Ni2AgSn (space group Ama2, orthorhombic) / PET-OMat-S (machine-learned potential) (remark: without LO-TO splitting) / top zone-centre optical mode 215 cm-1
Ca2CdAg (space group P4/mmm) / HISS / cell volume per atom 27.9 Å^3/atom
Na2PtS2 (space group Cmc21, orthorhombic) / DD-RSH-CAM / calculated largest gap near EF 2.910 eV / calculated energy of the lowest unoccupied state relative to the highest occupied state 2.910 eV
Zr2Pd2AlSb (space group I-42d, tetragonal) / GGA-PBEsol / cell volume per atom 20.2 Å^3/atom
MgCu2TiS4 (space group I-4) / PET-OMat-S+D3(BJ) (machine-learned potential) / C44 22.89 GPa / highest zone-center phonon frequency of the computed cell 411.6 cm-1 / Poisson's ratio (Voigt–Reuss–Hill average) 0.401 / longitudinal wave speed cL in a polycrystal 5.407 km/s / polycrystalline shear wave velocity 2.198 km/s / ΘD (elastic) 277.0 K
Lu6In2S11O (space group P1) / MACE-MPA-0 (machine-learned potential) / energy relative to the composition-weighted average of Lu3InO6 and Lu3InS6 in their R-3 forms 36.97 meV atom⁻¹
Li2Ag2TiS4 (space group I-42m), Zr substituting for Ti, 1 in 4 / HSE / ΔE_sub -0.33 eV
TiNbAl (11-20) surface (space group P63/mmc, hexagonal), 9.2 Å slab / SCAN+rVV10 / N(E) within ~0.2 eV of EF 0.913 states/eV per atom
KAsSeO6 (11-20) surface (space group P312, trigonal), 7.3 Å slab / MS-B86bl / electron affinity (EA) 4.20 eV
MnFeCo3Ni3 (space group C2/m, monoclinic) / r²SCAN / net magnetic moment μ 1.73 Bohr magnetons per atom
ordered Cd0.25Zn0.75S (space group P-4m2, tetragonal) / r²SCAN / cell parameter a 3.878 angstrom / unit cell dimension c 11.12 angstrom
SrPuO4 (space group R-3m), (11-20) surface, 3.9 Å film / LDA+U / electron affinity (EA) 3.84 eV
In7AlAs5Sb3 (space group Pm, monoclinic), germanium atom occupying an antimony lattice site (GeSb) (site 1 of 3), 1 out of 6 / PET-MAD-S 1.6 (machine-learned potential) / ΔE_sub 0.93 eV
Ca2Zn7Cu5Ge4 (space group Fmm2) / r²SCAN / N(E) within ~0.4 eV of EF 0.275 states/eV per atom / energy relative to the composition-weighted average of CaCu6Ge2 and CaZn6Ge2 in their P4/mmm forms -35.47 meV atom⁻¹
ordered ZnS0.25Te0.75 (space group Amm2, orthorhombic), neutral tellurium on the zinc site (TeZn) (next to 1 S and 3 Te), pure-element reservoirs, 32-atom supercell / r2SCAN+D4 (remark: doubtful: it includes the strain energy of another functional's geometry) / formation enthalpy 2.77 eV
ordered ZrI0.5Br2.5 (space group Amm2, orthorhombic), neutral iodine vacancy (VI), supercell of 32 atoms / HSE06+D3(BJ) / calculated largest gap near EF 0.260 eV / calculated energy of the lowest unoccupied state relative to the highest occupied state 0.000 eV
LaCoNiP2 (space group I-4m2) / PET-OMat-S (machine-learned potential) (remark: without LO-TO splitting) / top zone-centre optical mode 331 cm-1
SrCaNI (space group P63mc), neutral Ca vacancy, 32-atom cell / GGA-PBEsol / M_tot per cell 1.999 μ_B / maximum spin magnetic moment on a single atom 0.529 μ_B
calcium metavanadate (space group C2/m, monoclinic), tantalum atom occupying a vanadium lattice site (Ta(V)), 1 out of 6 / r²SCAN / cell parameter along the b axis 3.669 angstrom / unit cell dimension c 7.205 angstrom / mean dopant-site bond length (CN = 5) 1.931 angstrom
Hf3V2Se9Te (space group P3m1), Nb substituting for V (next to 6 Se), 1 in 6 / rVV10 / N(E) within ~0.4 eV of EF 0.397 states/eV per atom / near-EF spin polarization 59.33 % / M_tot per cell 6.422 μ_B / maximum spin magnetic moment on a single atom 1.524 μ_B
LaY3Sn4 (space group Cm) / r²SCAN / N(E) within ~0.4 eV of EF 0.572 states/eV per atom / modulus of rigidity (Hill average) 34.63 GPa / VRH-averaged elastic modulus E 88.45 GPa / energy relative to the composition-weighted average of LaSn and YSn in their Cmcm forms 20.21 meV atom⁻¹ / Poisson's ratio (Voigt–Reuss–Hill average) 0.277 / longitudinal wave speed cL in a polycrystal 4.207 km/s
ZrW2MoN2 (1 1 0) surface (space group P4mm, tetragonal), 8.5 Å slab / rev-vdW-DF2 / N(E) within ~0.2 eV of EF 0.686 states/eV per atom
CoAgCu (space group C2/m, monoclinic) / MACE-MPA-0 (machine-learned potential) / cell volume per atom 13.8 Å^3/atom
MgHgSe2 (space group P1), Au substituting for Hg (site 2 of 2), 25% Au / HSE / cell parameter a 4.142 angstrom / cell parameter along the b axis 6.691 angstrom / unit cell dimension c 7.937 angstrom / mean dopant-site bond length (CN = 3) 2.514 angstrom / per-atom volume change ΔV/V0 -0.777 %